DFT results

crystal  case  functional  remark  result
MoO<sub>2</sub> on Si-precovered (14.8 nm⁻²), Si-terminated Mo<sub>3</sub>Si(110)  surface cell area 1.35 nm²  RPBE//rev-vdW-DF2  the same calculation in rev-vdW-DF2 missed its lab check on clean surfaces; the surface itself rearranges; a ligand has nearly left the adsorbed molecule; the layer has a lower arrangement that the search missed  surface binding energy of the adsorbate, E<sub>b</sub> (negative if bound) -3.93 eV; ΔΔE_ads vs. clean surface (positive = weaker binding) 0.73 eV
single yttrium atom on the (100) face of gold  -  transition-state theory on PBEsol with r2SCAN+rVV10's prefactor  the same calculation in r2SCAN+rVV10 missed its lab check on barriers; the adatom is metastable, as it's lower once it enters or rearranges the surface; the prefactor is assumed, and may be tenfold off; only a scale, as the barrier is under 3 kT  per-path rate constant for adatom exchange with a surface atom at 400 °C 1.6e+11 s⁻¹
amorphous In-Ga-Zn-O (In:Ga:Zn = 2:3:1)  In atom (bonded to 5 O; 3.50 Å from the defect) at interstitial H (charge -1; as H on metal; nearest metals Ga at 1.9 Å, In at 1.9 Å, Ga at 3.0 Å, Ga at 3.2 Å and Ga at 3.3 Å)  r2SCAN  not checked against measurements; a learned potential made the glass; usually not the lowest form at this charge; without the cell's charged background, about 0.2 eV higher per unit of positive charge; with the core hole its sign may differ  initial-state contribution to the In 1s binding energy shift from the average over In atoms in the defect-free film -0.41 eV; In 1s binding energy shift in the initial-state approximation, relative to the same atom without the defect -0.11 eV
Al-site Mn at the commensurate RuAl(110)/TaN(0001) heterointerface, with TaN in the WC structure type and Ta-terminated  one solute atom per 1.51 nm², with TaN strained 1.6% and -0.5% to fit a 6:10 surface-cell match at 24.7° rotation  r2SCAN  not checked against measurements; an idealized interface, with no sites tried inside the TaN  lowest segregation energy, referenced to a substitutional site in bulk RuAl (negative values favour segregation) -0.08 eV
MFM capacitor at 0 V (ferroelectric: Pca21 ZrO<sub>2</sub> (001), both electrodes: Si-terminated CoSi<sub>2</sub> (001))  8 cation layers thick, fluorite-type CoSi<sub>2</sub> strained to match the film, abrupt interfaces, single domain, polarization relative to cubic fluorite  LDA on r2SCAN+rVV10 geometries  not checked against measurements  out-of-plane electric field E<sub>z</sub> inside the film (negative if antiparallel to P) 0.4 MV/cm
hydroxyl-terminated monoclinic-phase ZrO<sub>2</sub>(001) carrying 7.5 bridging OH groups per nm², after 7.5 OH groups per nm² were each replaced by one Br  1.07 nm² surface cell  r2SCAN+rVV10  from a provisional projection  mean ICOHP of the intact Zr–O back bonds before modification, for surface Zr bonded to 2 Br of the added atoms -4.02 eV; final-state average ICOHP of the unbroken back bonds to O of surface Zr atoms having 2 added Br neighbors -4.64 eV
AlInS<sub>3</sub> quintuple layer of α-In<sub>2</sub>Se<sub>3</sub> type (S-In-S-Al-S from the top)  polar initial geometry, 4-coordinated metal lower and 6-coordinated metal upper, then relaxed  r2SCAN+rVV10  another form is lower than the polar one  lattice constant a 3.739 Å
F abstraction from ZrF<sub>4</sub>* by adsorbed Al(N(CH<sub>3</sub>)<sub>2</sub>)3, giving Al(N(CH<sub>3</sub>)<sub>2</sub>)3F* and ZrF<sub>3</sub>*, on D023-structured ZrAl<sub>3</sub>(110) with Al termination  -  RPBE//rev-vdW-DF2  -  transition-state energy relative to the separately adsorbed reactants 1.45 eV
baddeleyite-type hafnia  defect pair of interstitial hydrogen and sulfur at the oxygen position (H<sub>i</sub>–S<sub>O</sub>), 3-fold Hf-coordinated O site, mean distance 2.08 Å, total magnetic moment 1 μB for q = +2 and 0 μB for q = +1  HISS  it has rearranged away from the named sites; one charge is never the lowest (negative U)  configuration coordinate displacement ΔQ for the +2/+1 transition 2.97 amu^½ Å; peak atomic displacement for the +2/+1 charge-state pair 0.29 Å
van der Waals heterostructure of monolayer GaS on polar monolayer Ga<sub>2</sub>Te<sub>3</sub> (α-In<sub>2</sub>Se<sub>3</sub> structure)  2×2/√3×√3 stacking, 30° rotation, mismatch taken up by the polar layer, its dipole and fourfold-coordinated side facing GaS  r2SCAN+rVV10  not checked against measurements  interlayer adhesion energy 12.11 meV/Å^2; interlayer distance between facing atomic planes 3.670 Å; voltage of the top-side vacuum with respect to the bottom-side vacuum 0.855 V; charge transfer in electrons from the polar layer to GaS 0.23 ×10¹² cm⁻²
TiH<sub>3</sub>I + SiH<sub>4</sub> → TiH<sub>4</sub> + SiH<sub>3</sub>I (gas-phase ligand exchange)  -  r2SCAN-D4//ωB97X-D3(BJ)  not checked against measurements; the saddle lies below the separated products  singlet TS enthalpy relative to isolated reactants (T = 298 K) 71.5 kJ mol⁻¹
bare (10-10)-oriented GaN surface  ordered monolayer of the phosphonic acid C12H24F3O3P (R-PO(OH)2 → RPO3H* + H*, R = 12,12,12-trifluorododecyl, H* on a surface anion), areal density 3.04 nm⁻², 1-molecule supercell  rev-vdW-DF2  this kind of calculation missed its lab check; protons moved, so the layer isn't quite the equation's product  monolayer thickness d between the uppermost atoms of the uncoated substrate and of the molecules, neglecting H 12.9 Å
reaction Ru(chd)(CO)3* → Ru(cyclo[CH2CHCHCHCHCH])(CO)3* + H* on Al-terminated RuAl(100) precovered with 4.3 C2H5 per nm²  1.61 nm² cell, chd: 1,3-cyclohexadiene  optB88-vdW//rev-vdW-DF2  the same calculation in rev-vdW-DF2 missed its lab check on clean surfaces' barriers; the barrier may be too high, as the path starts above the reactants' lowest state; no saddle was found on the path; it binds differently on the clean surface  change in energy of the proposed path's highest point on going from the clean to the covered surface, both measured from the gas 1.86 eV
HfO<sub>2</sub>:Ti (Pca2₁, Ti on 12.5% of cation sites)  0% biaxial strain relative to the polar phase's (111) plane, lowest-energy orientation for this phase, one Hf<sub>28</sub>Ti<sub>4</sub>O<sub>64</sub> SQS cell  r2SCAN+rVV10  not checked against measurements  energy above the polar Pca2_1 film 0.0 meV per formula unit
missing oxygen atom in amorphous In-W oxide with an In-to-W atomic ratio of 14:1  mean across sites, E<sub>F</sub> at CBM, reservoir ½O<sub>2</sub>  HSE06 (relaxed in HSE06)  a learned potential made the glass; not checked against measurements; single trapped electrons weren't searched, and may be lower in hybrids  formation energy in charge state +2 2.11 eV
amorphous In-Ga-O with In:Ga = 1:5  O atom (bonded to 1 In and 2 Ga; 3.52 Å from the defect) at interstitial H (charge +1; as a hydroxyl; nearest metals Ga at 2.3 Å, Ga at 2.5 Å, In at 2.5 Å, Ga at 2.6 Å and Ga at 3.0 Å)  HSE06 on r2SCAN geometries  such values missed their lab check; a learned potential made the glass  oxygen-17 quadrupolar coupling C_Q 6.38 MHz